According to r²SCAN, the strontium–lithium complex (Sr_Hf–Li_i) in monoclinic HfO2 (charge state -1) (remark: such values missed their lab check, which had only other elements) has an initial-state ΔBE(Hf 4f) vs. defect-free crystal (single atom at r = 2.0 Å from defect center) of -0.16 eV, an initial-state ΔBE(Hf 4f) vs. defect-free crystal (single atom at r = 2.3 Å from defect center) of -0.17 eV and an initial-state ΔBE(Hf 4f) vs. defect-free crystal (single atom at r = 4.6 Å from defect center) of -0.02 eV.